* rhombohedral K2AgEuCl6 in #166: r²SCAN+rVV10 average QTAIM atomic volume of K 25.6 Å³, average QTAIM atomic volume of Ag 17.3 Å³, average QTAIM atomic volume of Eu 16.9 Å³, average QTAIM atomic volume of Cl 34.8 Å³